First-principles data

- C15b HfNi5: DFT (r2SCAN) mean Bader atomic volume of hafnium 12.4 Å^3, mean Bader atomic volume of nickel 12.0 Å^3
- Y2NiGa3 [Cm]: DFT (r2SCAN) intraband plasma frequency 3.29 eV, Fermi-surface rms average of v_F 4.47 ×10⁵ m/s, product of resistivity and mean free path 21.3 ×10⁻¹⁶ Ω m², lowest Drude plasma frequency 2.61 eV, maximum Drude plasma frequency 3.75 eV, product of resistivity and electron mean free path along the most favourable axis 17.0 ×10⁻¹⁶ Ω m²
- Hf2MnCo5B2 [P4/mbm]: DFT (r2SCAN) B 2p electron count per atom (filled states) 2.7, normalized first moment of the occupied B 2p projected density of states about E_F -4.39 eV
- La4Ir2In5 [P2/m]: DFT (r2SCAN) formation energy -0.67 eV atom⁻¹
- Mg5CoO6 [C2/m]: r2SCAN+U mean Co spin magnetic moment including the spin polarization it induces 3 Bohr magnetons
- Li4PmTb3Te8 [R-3m]: r2SCAN+rVV10 shifted to the HSE06 gap n_o(589 nm) 3.32, index of refraction along c at a wavelength of 589 nm 3.05
- RbLiPaBr6 [P-31c]: r2SCAN+rVV10 unsigned on-site spin magnetic moment (Pa, w/ SOC) 0.90 Bohr magnetons, net spin moment with SOC 0.94 μB per formula unit
- Na2B2S5 [Pnma]: r2SCAN shifted to the HSE06 gap direct absorption onset at α = 1 μm⁻¹ 3.93 eV, theoretical excess of the optical onset over the energy gap 0.22 eV, direct absorption onset at α = 10 μm⁻¹ 4.15 eV, linear absorption coefficient (direct transitions, 589 nm) 0.00 per μm, ideal solar cell efficiency η (thickness L = 0.5 μm, direct absorption) 0.1 %
- Sc11Sb3O24 [P1]: DFT (r2SCAN) m*_DOS (electrons) 1.3 m₀, effective density of states in the conduction band at 300 K 3.6e+19 per cm³, splitting between the lowest and second-lowest conduction bands 0.94 eV, hole effective mass m_h* 4.7 m₀, hole DOS effective mass 8.7 m₀, N_v at 300 K 6.4e+20 per cm³
- CaMn2HfO6 [R3]: r2SCAN+U m*_DOS (electrons) 2.9 m₀, effective density of states in the conduction band at 300 K 1.3e+20 per cm³, energy separation to the next conduction band of the same spin 0.72 eV, energy of the opposite-spin conduction band minimum above the CBM 1.64 eV, hole effective mass m_h* 0.98 m₀, hole DOS effective mass 2.1 m₀
- Sc3RuGa3Sn2 [P-62m]: DFT (r2SCAN) intensity reflection coefficient at 450 nm 55 %, intensity reflection coefficient at 550 nm 50 %, intensity reflection coefficient at 633 nm 47 %, intensity reflection coefficient at 650 nm 48 %
- BaWO4 [P2_1/m]: r2SCAN with spin–orbit coupling spin splitting ΔE_VB 0.00 meV, linear spin-splitting coefficient for holes 0.00 eV Å, conduction band spin-splitting energy 0.00 meV, spin-splitting coefficient α for conduction electrons 0.00 eV Å
- Ag2HgF4 [Imma]: r2SCAN shifted to the HSE06 gap theoretical excess of the optical onset over the energy gap 0.48 eV, direct absorption onset at α = 10 μm⁻¹ 4.93 eV, linear absorption coefficient (direct transitions, 589 nm) 0.090 per μm, ideal solar cell efficiency η (thickness L = 0.5 μm, direct absorption) 13.6 %
- Sc2PtGa8 [P4/mmm]: DFT (r2SCAN) d_NN(Pt–Ga) 2.54 Å, closest Ga–Ga contact distance 2.82 Å, d_NN(Sc–Ga) 2.86 Å
- K3Sm2ErO6 [C2/m]: DFT (r2SCAN) d_NN(Er–O) 2.29 Å, d_NN(Sm–O) 2.37 Å, d_NN(K–O) 2.77 Å
- Nb3C2As [P63/mmc]: DFT (r2SCAN) second-order elastic constant C11 346 GPa, second-order elastic constant C12 89.2 GPa, second-order elastic constant C13 209 GPa, second-order elastic constant C33 357 GPa, second-order elastic constant C44 157 GPa